o-HfO2 (Pca21, #29), interstitial O (O_i), charge -1, spin 1/2, about C1 symmetry, nucleus: Hf with 7 O at 2.05 to 2.21 Å, 2.07 Å from the atom with the most spin; HSE06 (remark: this charge is never the stable one; the electron may be partly the host's own); spin density integrated over the atom's Voronoi cell -0.009 electrons; p-projected spin magnetization within the atom's PAW sphere -0.001 electrons; d-projected spin magnetization within the atom's PAW sphere -0.009 electrons